{"compound": "CdMgO2", "space_group": "P-4m2", "method": "WC", "bulk modulus B [GPa]": 108}
{"compound": "Zn4SeSTe2", "space_group": "P3m1", "system": "1 + 1 superlattice", "method": "Stillinger-Weber (force field)", "bulk modulus B [GPa]": 87}
{"compound": "VTa2TiC2", "space_group": "Pm", "method": "PET-MAD-S 1.6 (machine-learned potential)", "bulk modulus B [GPa]": 210}
{"compound": "Zr2Hf2CN3", "space_group": "Cm", "system": "4 + 4 superlattice", "method": "PET-OMAD-S (machine-learned potential)", "bulk modulus B [GPa]": 242}
{"compound": "Al2Ga2AsP2Sb", "space_group": "Pm", "method": "GFN1-xTB (tight binding)", "bulk modulus B [GPa]": 66}
{"compound": "GaInPAs", "space_group": "P-4m2", "system": "2 + 2 superlattice", "method": "GFN1-xTB (tight binding)", "bulk modulus B [GPa]": 66}
{"compound": "Fe2TeSeS2", "space_group": "Pm", "system": "1 + 1 superlattice", "method": "MACE-MPA-0 (machine-learned potential)", "bulk modulus B [GPa]": 96}
{"compound": "In2Ga2P2SbAs", "space_group": "P3m1", "system": "1 + 1 superlattice", "method": "DFT (PBEsol)", "bulk modulus B [GPa]": 60}
{"compound": "NiPdPtCo", "space_group": "Pmmm", "method": "MACE-MPA-0 (machine-learned potential)", "bulk modulus B [GPa]": 202}
{"compound": "WZrC", "space_group": "P3m1", "method": "PET-MAD-S 1.6 (machine-learned potential)", "bulk modulus B [GPa]": 211}
{"compound": "SnCs2Br3Cl3", "space_group": "R3m", "system": "1 + 1 superlattice", "method": "PET-MAD-S 1.6 (machine-learned potential)", "bulk modulus B [GPa]": 11}
{"compound": "ZrScRu6C2", "space_group": "P4/mmm", "system": "1 + 1 superlattice", "method": "DFT (PBE)", "bulk modulus B [GPa]": 250}